Relaxed structures from a DFT study of CH3CH2O adsorbed on Rh(111) precovered with 3.0 PF3 per nm²

They can include metastable forms and reference structures, such as a clean host or a free molecule. Learned potentials proposed many of the starting structures, and made any amorphous part.

A slab (C2F9H5OP3Rh64), relaxed in rev-vdW-DF2 with the first 32 atoms held:
84
Lattice="10.7803 0 0 -5.3901 9.336 0 0 0 25" pbc="T T F"
Rh 0 1.556 6
Rh 2.695 1.556 6
Rh 5.39 1.556 6
Rh 8.085 1.556 6
Rh -1.347 3.89 6
Rh 1.347 3.89 6
Rh 4.043 3.89 6
Rh 6.738 3.89 6
Rh -2.695 6.224 6
Rh 0 6.224 6
Rh 2.695 6.224 6
Rh 5.39 6.224 6
Rh -4.043 8.558 6
Rh -1.348 8.558 6
Rh 1.348 8.558 6
Rh 4.043 8.558 6
Rh 1.347 0.778 8.2
Rh 4.043 0.778 8.2
Rh 6.738 0.778 8.2
Rh 9.433 0.778 8.2
Rh 0 3.112 8.2
Rh 2.695 3.112 8.2
Rh 5.39 3.112 8.2
Rh 8.085 3.112 8.2
Rh -1.347 5.446 8.2
Rh 1.347 5.446 8.2
Rh 4.043 5.446 8.2
Rh 6.738 5.446 8.2
Rh -2.695 7.78 8.2
Rh 0 7.78 8.2
Rh 2.695 7.78 8.2
Rh 5.39 7.78 8.2
Rh 5.396 0.007 10.348
Rh 2.68 0.009 10.353
Rh 8.087 0.006 10.379
Rh 10.765 0.002 10.379
Rh -1.35 2.339 10.357
Rh 1.359 2.333 10.418
Rh 4.038 2.341 10.353
Rh 6.719 2.33 10.417
Rh -0.005 4.665 10.374
Rh 2.691 4.667 10.379
Rh 5.383 4.668 10.382
Rh 8.078 4.663 10.371
Rh -1.352 7.019 10.395
Rh 1.349 7.002 10.357
Rh 4.039 7.006 10.38
Rh 6.729 7.005 10.358
Rh -0.016 1.565 12.527
Rh 8.085 1.561 12.529
Rh -1.36 3.895 12.526
Rh 4.028 3.924 12.525
Rh -2.698 6.244 12.52
Rh -0.017 6.244 12.527
Rh 2.681 6.233 12.522
Rh 5.39 6.228 12.527
Rh -4.064 8.546 12.523
Rh -1.35 8.531 12.55
Rh 1.353 8.541 12.518
Rh 2.668 1.556 12.563
Rh 5.402 1.554 12.559
Rh 1.331 3.903 12.714
Rh 6.735 3.898 12.705
Rh 4.036 8.564 12.717
O 4.053 0.73 13.994
P 6.731 3.939 14.836
P 1.244 4.039 14.84
P 3.997 8.564 14.847
C 4.117 0.592 15.436
H -2.293 8.021 15.509
F 10.057 0.421 15.643
F 7.398 2.751 15.643
F 5.35 3.946 15.615
F -0.141 4.229 15.579
F 7.41 5.126 15.627
F 2.037 5.176 15.601
F 2.616 8.564 15.619
H 2.022 0.112 15.657
H 5.112 0.178 15.669
F 1.762 2.825 15.717
F 4.676 7.384 15.65
H 4.044 1.609 15.854
C -2.387 9.034 15.931
H -2.34 8.958 17.028

A slab (C2F9H5OP3Rh64), relaxed in rev-vdW-DF2 with the first 32 atoms held:
84
Lattice="10.7803 0 0 -5.3901 9.336 0 0 0 25" pbc="T T F"
Rh 0 1.556 6
Rh 2.695 1.556 6
Rh 5.39 1.556 6
Rh 8.085 1.556 6
Rh -1.347 3.89 6
Rh 1.347 3.89 6
Rh 4.043 3.89 6
Rh 6.738 3.89 6
Rh -2.695 6.224 6
Rh 0 6.224 6
Rh 2.695 6.224 6
Rh 5.39 6.224 6
Rh -4.043 8.558 6
Rh -1.348 8.558 6
Rh 1.348 8.558 6
Rh 4.043 8.558 6
Rh 1.347 0.778 8.2
Rh 4.043 0.778 8.2
Rh 6.738 0.778 8.2
Rh 9.433 0.778 8.2
Rh 0 3.112 8.2
Rh 2.695 3.112 8.2
Rh 5.39 3.112 8.2
Rh 8.085 3.112 8.2
Rh -1.347 5.446 8.2
Rh 1.347 5.446 8.2
Rh 4.043 5.446 8.2
Rh 6.738 5.446 8.2
Rh -2.695 7.78 8.2
Rh 0 7.78 8.2
Rh 2.695 7.78 8.2
Rh 5.39 7.78 8.2
Rh -0.003 9.328 10.348
Rh -0.001 0.004 10.379
Rh 2.687 0 10.353
Rh 8.086 -0.001 10.357
Rh -1.348 2.34 10.374
Rh 1.354 2.325 10.418
Rh 4.027 2.343 10.353
Rh 6.721 2.33 10.395
Rh -2.694 4.677 10.371
Rh -0.006 4.668 10.357
Rh 2.686 4.68 10.379
Rh 5.383 4.675 10.358
Rh -4.047 7.008 10.382
Rh -1.354 7.02 10.417
Rh 1.343 6.997 10.378
Rh 4.037 7.004 10.38
Rh 5.413 1.572 12.55
Rh 8.059 1.561 12.527
Rh -1.358 3.899 12.526
Rh 1.331 3.9 12.527
Rh 4.042 3.915 12.523
Rh 6.719 3.884 12.52
Rh -0.005 6.222 12.529
Rh 5.386 6.222 12.527
Rh -4.08 8.555 12.525
Rh 1.365 8.561 12.518
Rh 4.028 8.565 12.521
Rh 2.681 1.58 12.563
Rh -1.34 8.55 12.559
Rh -0.02 1.564 12.715
Rh -2.704 6.223 12.705
Rh 2.686 6.227 12.716
O 4.09 0.792 13.993
P -0.185 1.576 14.84
P -2.741 6.206 14.836
P 2.667 6.257 14.846
C 4.247 0.801 15.435
H 5.373 2.647 15.508
F 9.926 0.361 15.6
F -0.973 2.732 15.579
F 7.361 5.018 15.626
F 1.975 5.075 15.641
F -1.38 6.234 15.643
F 4.029 6.264 15.649
F -3.449 7.393 15.615
F 1.97 7.449 15.621
H 5.11 0.152 15.661
F 1.131 1.651 15.72
H 3.599 2.849 15.668
H 3.336 0.346 15.853
C 4.455 2.212 15.935
H 4.552 2.206 17.032

A slab (C2F9H5OP3Rh64), relaxed in rev-vdW-DF2 with the first 32 atoms held:
84
Lattice="10.7803 0 0 -5.3901 9.336 0 0 0 25" pbc="T T F"
Rh 0 1.556 6
Rh 2.695 1.556 6
Rh 5.39 1.556 6
Rh 8.085 1.556 6
Rh -1.347 3.89 6
Rh 1.347 3.89 6
Rh 4.043 3.89 6
Rh 6.738 3.89 6
Rh -2.695 6.224 6
Rh 0 6.224 6
Rh 2.695 6.224 6
Rh 5.39 6.224 6
Rh -4.043 8.558 6
Rh -1.348 8.558 6
Rh 1.348 8.558 6
Rh 4.043 8.558 6
Rh 1.347 0.778 8.2
Rh 4.043 0.778 8.2
Rh 6.738 0.778 8.2
Rh 9.433 0.778 8.2
Rh 0 3.112 8.2
Rh 2.695 3.112 8.2
Rh 5.39 3.112 8.2
Rh 8.085 3.112 8.2
Rh -1.347 5.446 8.2
Rh 1.347 5.446 8.2
Rh 4.043 5.446 8.2
Rh 6.738 5.446 8.2
Rh -2.695 7.78 8.2
Rh 0 7.78 8.2
Rh 2.695 7.78 8.2
Rh 5.39 7.78 8.2
Rh 2.691 4.661 10.347
Rh -0.005 0.008 10.373
Rh 2.683 0.008 10.353
Rh 5.379 0.011 10.38
Rh 8.078 0.005 10.36
Rh -1.351 2.34 10.385
Rh 4.038 2.329 10.378
Rh 6.737 2.334 10.376
Rh 1.34 2.35 10.419
Rh -2.696 4.675 10.38
Rh 0 4.664 10.368
Rh 5.39 4.666 10.357
Rh -1.356 7 10.373
Rh 1.338 7.007 10.369
Rh 4.027 6.998 10.393
Rh 6.731 7.012 10.369
Rh 2.695 1.548 12.526
Rh 8.084 1.553 12.528
Rh -1.367 3.897 12.528
Rh 4.073 3.886 12.51
Rh 6.733 3.896 12.521
Rh 5.37 6.229 12.518
Rh -0.043 6.257 12.512
Rh 4.014 8.545 12.524
Rh -4.055 8.566 12.527
Rh -1.367 8.569 12.519
Rh 1.346 8.559 12.524
Rh 1.367 3.924 12.59
Rh 2.695 6.206 12.581
Rh -0.006 1.561 12.704
Rh 5.394 1.552 12.71
Rh -2.721 6.235 12.71
O 2.123 5.038 14.211
P -0.018 1.456 14.834
P 5.435 1.608 14.842
H 0.388 6.06 14.792
P -2.867 6.289 14.837
C 1.303 5.598 15.247
H 2.372 7.471 15.381
F 6.502 6.247 15.548
F 10.051 0.254 15.578
F 1.353 1.394 15.618
F 6.688 2.219 15.59
F 4.322 2.4 15.633
F -2.276 7.519 15.635
F 5.353 0.259 15.661
F -0.672 2.626 15.672
F -2.179 5.151 15.691
H 0.964 4.76 15.88
C 2.078 6.632 16.034
H 2.988 6.188 16.464
H 1.454 7.028 16.849

A slab (C2F9H5OP3Rh64), relaxed in rev-vdW-DF2 with the first 32 atoms held:
84
Lattice="10.7803 0 0 -5.3901 9.336 0 0 0 25" pbc="T T F"
Rh 0 1.556 6
Rh 2.695 1.556 6
Rh 5.39 1.556 6
Rh 8.085 1.556 6
Rh -1.347 3.89 6
Rh 1.347 3.89 6
Rh 4.043 3.89 6
Rh 6.738 3.89 6
Rh -2.695 6.224 6
Rh 0 6.224 6
Rh 2.695 6.224 6
Rh 5.39 6.224 6
Rh -4.043 8.558 6
Rh -1.348 8.558 6
Rh 1.348 8.558 6
Rh 4.043 8.558 6
Rh 1.347 0.778 8.2
Rh 4.043 0.778 8.2
Rh 6.738 0.778 8.2
Rh 9.433 0.778 8.2
Rh 0 3.112 8.2
Rh 2.695 3.112 8.2
Rh 5.39 3.112 8.2
Rh 8.085 3.112 8.2
Rh -1.347 5.446 8.2
Rh 1.347 5.446 8.2
Rh 4.043 5.446 8.2
Rh 6.738 5.446 8.2
Rh -2.695 7.78 8.2
Rh 0 7.78 8.2
Rh 2.695 7.78 8.2
Rh 5.39 7.78 8.2
Rh 2.696 0.006 10.37
Rh 5.384 0 10.357
Rh 8.074 0.011 10.376
Rh 10.775 0.006 10.357
Rh 1.345 2.34 10.382
Rh 4.034 2.35 10.422
Rh 6.734 2.33 10.381
Rh 9.428 2.333 10.38
Rh -0.002 4.67 10.379
Rh 2.687 4.668 10.353
Rh 5.386 4.659 10.35
Rh 8.085 4.665 10.358
Rh -1.345 7.006 10.375
Rh 1.357 6.993 10.415
Rh 4.028 7.011 10.351
Rh 6.722 6.996 10.395
Rh -0.007 1.554 12.525
Rh 5.382 1.553 12.531
Rh -1.361 3.9 12.523
Rh 1.315 3.879 12.525
Rh 6.754 3.892 12.525
Rh -2.721 6.228 12.524
Rh -4.061 8.55 12.523
Rh -1.354 8.559 12.526
Rh 1.333 8.57 12.525
Rh 4.044 8.583 12.516
Rh 4.049 3.881 12.56
Rh 2.682 6.248 12.563
Rh 5.41 6.244 12.551
Rh 2.687 1.55 12.713
Rh 8.077 1.557 12.716
Rh -0.016 6.229 12.708
O 4.063 5.507 13.995
P 2.603 1.419 14.839
P 8.084 1.54 14.847
P -0.058 6.215 14.838
C 4.142 5.645 15.437
H 6.303 5.703 15.52
F 3.176 0.149 15.586
F 8.766 0.344 15.627
F 1.215 1.487 15.595
F 6.714 1.536 15.64
F 8.771 2.719 15.646
F 0.614 5.012 15.622
F -1.428 6.223 15.626
F 0.644 7.384 15.643
F 3.35 2.509 15.714
H 5.595 4.064 15.681
H 4.008 6.717 15.659
H 3.292 5.082 15.853
C 5.468 5.124 15.944
H 5.504 5.214 17.04

A slab (C2F9H5OP3Rh64), relaxed in rev-vdW-DF2 with the first 32 atoms held:
84
Lattice="10.7803 0 0 -5.3901 9.336 0 0 0 25" pbc="T T F"
Rh 0 1.556 6
Rh 2.695 1.556 6
Rh 5.39 1.556 6
Rh 8.085 1.556 6
Rh -1.347 3.89 6
Rh 1.347 3.89 6
Rh 4.043 3.89 6
Rh 6.738 3.89 6
Rh -2.695 6.224 6
Rh 0 6.224 6
Rh 2.695 6.224 6
Rh 5.39 6.224 6
Rh -4.043 8.558 6
Rh -1.348 8.558 6
Rh 1.348 8.558 6
Rh 4.043 8.558 6
Rh 1.347 0.778 8.2
Rh 4.043 0.778 8.2
Rh 6.738 0.778 8.2
Rh 9.433 0.778 8.2
Rh 0 3.112 8.2
Rh 2.695 3.112 8.2
Rh 5.39 3.112 8.2
Rh 8.085 3.112 8.2
Rh -1.347 5.446 8.2
Rh 1.347 5.446 8.2
Rh 4.043 5.446 8.2
Rh 6.738 5.446 8.2
Rh -2.695 7.78 8.2
Rh 0 7.78 8.2
Rh 2.695 7.78 8.2
Rh 5.39 7.78 8.2
Rh 5.387 4.666 10.349
Rh 4.034 7.011 10.349
Rh -0.005 0.014 10.373
Rh 2.696 0 10.353
Rh 5.388 0.004 10.373
Rh 8.076 0.003 10.357
Rh -1.348 2.335 10.381
Rh 1.336 2.334 10.381
Rh 6.725 2.329 10.382
Rh 4.038 2.354 10.418
Rh -0.002 4.675 10.375
Rh 2.686 4.661 10.355
Rh 8.085 4.659 10.362
Rh -1.34 7.007 10.374
Rh 1.354 6.992 10.412
Rh 6.718 6.997 10.396
Rh 2.685 1.552 12.524
Rh 8.074 1.557 12.527
Rh -1.371 3.901 12.526
Rh 1.326 3.876 12.519
Rh 6.762 3.886 12.523
Rh -2.72 6.227 12.522
Rh -4.04 8.549 12.522
Rh -1.377 8.56 12.523
Rh 1.352 8.563 12.525
Rh 4.021 8.587 12.514
Rh 4.036 3.884 12.563
Rh 2.686 6.244 12.556
Rh 5.407 6.246 12.55
Rh -0.002 1.55 12.714
Rh 5.382 1.547 12.716
Rh -0.015 6.225 12.707
O 4.054 5.533 14.005
P 5.314 1.423 14.844
P -0.038 1.488 14.845
P 0.01 6.196 14.838
C 4.094 5.753 15.443
H 6.066 6.636 15.481
F 10.426 0.126 15.591
F 4.454 0.3 15.553
F -1.054 2.392 15.649
F 0.61 4.94 15.597
H 3.578 6.709 15.632
F 0.838 7.292 15.628
F 6.645 1.216 15.671
F 1.263 1.861 15.663
F 4.751 2.641 15.687
H 6.053 4.861 15.702
F -1.327 6.314 15.671
H 3.515 4.936 15.9
C 5.522 5.794 15.938
H 5.527 5.93 17.03
